With binary-encounter-Bethe (BEB) theory on Hartree-Fock orbitals with an ωB97M-V threshold, we obtain for gaseous Ga(SiCl3)Cl2 (name: dichloro(trichlorosilyl)gallium) (remark: this method missed its lab check) a peak total electron-impact ionization cross section of 19.5 Å².

With binary-encounter-Bethe (BEB) theory on Hartree-Fock orbitals with an ωB97M-V threshold, we obtain for gaseous GeMe3(NHtBu) (name: (tert-butylamino)trimethylgermane) (remark: this method missed its lab check) a peak total electron-impact ionization cross section of 25.0 Å².

Calculations on gaseous Co(SiCl3)(CO)3 (name: tricarbonyl(trichlorosilyl)cobalt) with binary-encounter-Bethe (BEB) theory on G0W0 levels//ωB97X-D3(BJ) (remark: not checked against measurements) yield a peak total electron-impact ionization cross section of 24.9 Å² and an electron energy at the peak of the ionization cross section of 84 eV.

With binary-encounter-Bethe (BEB) theory on G0W0 levels//ωB97X-D3(BJ), we obtain for gaseous AlMe2(AsH3) (name: (arsine)dimethylaluminium) (remark: this method missed its lab check) a peak total electron-impact ionization cross section of 16.4 Å².